HgCaSrP₂ in Cmc2₁, Ba dopant on a Sr site, 1 out of 6 by r2SCAN meta-GGA -> substitution energy -0.01 eV